Simulation summary

Compound; Space group; Case; Theory; Remark; Result
the gas-phase dissociation Ru(PhEt)(C4H6) → Ru(PhEt) + 1,3-C4H6; -; PhEt: ethylbenzene, ligand: butadiene; ωB97M-V//ωB97X-D3(BJ); not checked against measurements; bond dissociation energy at 0 K 3.44 eV
CO + Br⁺ + 2e⁻ channel in the electron ionization of gas-phase COBr; -; -; r2SCAN-D4//ωB97X-D3(BJ); not checked against measurements; thermochemical threshold energy at 0 K 12.15 eV
a-SiC:H with 42 at.% H (modeled as Si40C44H60); -; reaction Si-CH3 + HCl → Si-Cl + CH4 of one molecule with one Si-CH3 bond, at the bond with the lowest transition state found; r2SCAN+rVV10; "barely checked against measurements; the glass is a bond-switching model; probably about 0.2 eV too low, to judge by coupled cluster on molecules"; activation barrier (from the molecule's lowest state beside the bond) 0.97 eV
the reaction SiH2F* → SiH2* + F* on Ni/Si-terminated NiSi(111); -; -; RPBE//rev-vdW-DF2; not checked against measurements; reaction energy (each species adsorbed separately) -0.46 eV
SiH2Cl2 on Si-terminated C54 TiSi2(111) with a preadsorbed bromine density of 8.8 × 10¹⁴ atoms/cm²; -; 1.36 nm² cell; rev-vdW-DF2; "this method missed its lab check on clean surfaces; the surface itself rearranges; the layer rearranges into a lower form than its reference; an adsorbed state may be short-lived; the search may have missed a lower arrangement of the layer; may include a further rebuilding of the surface; the layer is metastable; it binds differently on the clean surface"; change in adsorption energy from the clean surface (positive if weaker) 0.16 eV
gas-phase DI channel e⁻ + MoO2Cl(OH) → 2e⁻ + MoO2(OH)⁺ + Cl; -; -; r2SCAN-D4//ωB97X-D3(BJ); not checked against measurements; thermochemical threshold energy at 0 K 13.31 eV
gas-phase dissociation SiHMe(OEt)2⁺ → SiHMe(OEt)⁺ + OEt; -; -; ωB97M-V//ωB97X-D3(BJ); "not checked against measurements; a structure keeps a stray imaginary mode"; dissociation energy at 0 K 1.91 eV
reaction MoH2(Cp)* → MoH2* + (Cp)* on Mo/N-terminated β-Mo2N(001); -; -; optB88-vdW//rev-vdW-DF2; "the same calculation in rev-vdW-DF2 missed its lab check; no saddle, and the path may rise further"; energy of the proposed path's top above the adsorbed reactant 1.24 eV
Zr-doped InGaZnO4 (R3m, 25% of Zn sites substituted, 3.1×10²¹ cm⁻³); -; crystal with Ga and Zn in separate layers, periodic array of neutral dopants, at the undoped r2SCAN lattice, no spin-orbit coupling; TASK on r2SCAN geometries; not checked against measurements; dopant scattering potential for electrons (rms matrix element times cell volume, between states 1.12 Å⁻¹ apart and 2.69 eV from the band edge) 24 eV Å³
[Au(C2H8N2)(H2O)2]³⁺(aq); -; "square planar, singlet, ligand bound by 2 amine N; ligand, in any protonation state: ethylenediamine"; ωB97M-V/SMD//B3LYP-D4 with no outer waters; -; "Wiberg bond order from Au to the ligand's amine N 0.54; Wiberg bond order from Au to water 0.30"
reaction CH2C(C)CH* + O* → CH2C(C)C* + OH* on the Ru(10-15) surface; -; -; optB88-vdW//rev-vdW-DF2; the same calculation in rev-vdW-DF2 missed its lab check; activation barrier from the separately adsorbed reactants 1.69 eV
gaseous TaO2I; -; name: iododioxotantalum; ωB97X-D3(BJ); -; "Hirshfeld charge on the Ta atom 0.90 e; Hirshfeld charge on each O atom -0.40 e; Hirshfeld charge on the I atom -0.10 e"
the reaction Co(tmeda)Cl2(g) + H2(g) → Co(s) + tmeda(g) + 2 HCl(g); -; tmeda: tetramethylethylenediamine; ωB97M(2) with measured sublimation enthalpies; the same calculation in ωB97M-V missed its lab check; reaction enthalpy at 298 K 1.55 eV
Si; Fd-3m; substitutional In on the Si site at the (111) extrinsic stacking fault, charge 0, with its carrier, as in a heavily doped crystal, relative to its site in the bulk; HSE06 on r2SCAN geometries (VASP); "not checked against measurements; the cell has little or no gap"; "site energy (1.2 Å from the fault's middle, in cubic stacking) -0.094 eV; site energy (2.0 Å from the fault's middle, in hexagonal stacking) -0.125 eV"
reaction I2* → 2 I* on Al-terminated θ-CuAl2(001); -; -; harmonic transition-state theory on RPBE//rev-vdW-DF2; "the path may rise further; only an estimate, as no saddle converged; a reactant or product has no intact minimum"; log10 of the backward rate constant in s⁻¹ (300 °C, per site at unit coverages) -1.0
free-standing (001) slab of polar orthorhombic (Pca21) HfO2 with 6 cation layers; -; polar axis c, 1×2 cell, with 2 × (OH⁻ added on the positive face and H⁺ added on the negative face), doped with 1 Y for Hf and 1 interstitial H per 52 Å² cell, dopants in the outermost cation layer at the polarization's negative face; r2SCAN+rVV10; not checked against measurements; solution energy (taking up bixbyite Y2O3 and H2O and giving off monoclinic HfO2) -1.852 eV per Y